formula  symmetry  theory  volume [Å3/atom]
tetragonal ordered ZnSe0.2S0.8  I-4, No. 82  r²SCAN+rVV10  19.9
hexagonal Rb3Se2S  P-62m, No. 189  r²SCAN+rVV10  36.6
Suzuki-type Li6MgBr8  Fm-3m, No. 225  HSE06 hybrid DFT  22.2
orthorhombic Sr3Hf2O7  Ccce, No. 68  PBE0  14.6
rhombohedral La4Mg3Sn  R-3m, No. 166  r2SCAN meta-GGA  31.2
tetragonal GaSi2Sb  I-42d, No. 122  r²SCAN+rVV10  24.2
trigonal SbTe2  P-3m1, No. 164  vdW-DF3-opt2  31.7
orthorhombic Ba2Ag5Hg  Cmcm, No. 63  r²SCAN+rVV10  26.0